Simulation summary

Crystal	Space group	Case	Method	Remark	Result
gas-phase reaction TaCl4(OH) → TaCl4 + OH	-	-	PBE0-D3(BJ)	not checked against measurements	bond dissociation enthalpy at 298 K 410.6 kJ/mol; reaction entropy at 298 K and 1 bar 155 J/(mol K)
aqueous cleavage of the Si-O bond of Si(OSiH3)2(CH3)-OSiH3 (a cluster model of a low-k organosilicate) by acetic acid	-	3 additional explicit water molecules, 1 M etchant, direct pathway without adduct formation	LC-ωPBE-D3(BJ)/SMD//B3LYP-D4	this method missed its lab check	Gibbs energy barrier at 25 °C (largest rise from the reactants or any minimum reached first) 93.8 kJ/mol; log10 of the Eyring rate per bond in s⁻¹ (25 °C, 1 mol/L of etchant) -3.6
amorphous Ga-Zn-O with Ga:Zn = 2:1	-	O atom (of a hydroxyl; neighbours Ga at 1.95 Å (which has 5 O), Zn at 2.10 Å (4 O), Zn at 2.10 Å (5 O); H at 1.000 Å; 1.0 Å from the defect) at interstitial H (charge +1; as a hydroxyl; nearest metals Ga at 2.4 Å, Zn at 2.5 Å, Zn at 2.5 Å, Ga at 2.7 Å and Ga at 2.8 Å)	r2SCAN	such values missed their lab check; a learned potential made the glass	quadrupole coupling C_Q of ¹⁷O -4.22 MHz; field-gradient asymmetry η 0.67
adlayer of Cp on Sc/Si-terminated ScSi(010) (axes c < a < b)	-	supercell area of 1.6 nm²	rev-vdW-DF2	-	work function (3.1 per nm²) 3.88 eV; mean Bader charge per adsorbate (3.1 per nm²) -0.69 e; work function (3.8 per nm²) 4.09 eV; mean Bader charge per adsorbate (3.8 per nm²) -0.66 e; work function (4.4 per nm²) 4.21 eV; mean Bader charge per adsorbate (4.4 per nm²) -0.66 e
the aqueous cleavage of the Si-Cl bond of SiH3-Cl by HF	-	3 further explicit waters, etchant at 1 mol/L, associative path	B3LYP-D4/C-PCM	this method missed its lab check; rough, as its top isn't a saddle	Gibbs energy rise at 25 °C (between the two points that set ωB97M-V's barrier) 37.8 kJ/mol
Ce-doped polar orthorhombic (Pca2_1) HfO2 with Ce on 6.25% of cation sites, the dopants filling adjacent cation planes normal to the polar phase's c axis in turn	-	zero stress, Hf30Ce2O64 supercell, single domain, axis 1 ∥ long axis, axis 3 ∥ P (fluorite reference)	r²SCAN+rVV10	not checked against measurements	piezoelectric constant e33 -1.54 C/m²; piezoelectric constant e31 -1.59 C/m²; piezoelectric constant e32 -1.52 C/m²; piezoelectric constant e15 -0.20 C/m²; piezoelectric constant e24 0.63 C/m²
Hf2PbC	P63/mmc	-	PBEsol	not checked against measurements	Fermi surface area summed over both spins 23.0 Å⁻²; mean Fermi velocity 7.22 ×10⁵ m/s; density of states at the Fermi level 0.385 states/(eV atom)
free-standing (101) slab of tetragonal (P42/nmc) ZrO2 with 6 cation layers	-	indexed on a 3.6 × 3.6 × 5.2 Å cell, bare, doped with 1 Al for Zr and 1 interstitial H per 45 Å² cell, dopants in the outermost cation layer	r²SCAN+rVV10	this method missed its lab check; the doped film is only metastable with the dopants in the middle	segregation energy from the film's middle (negative if favorable) -1.584 eV per Al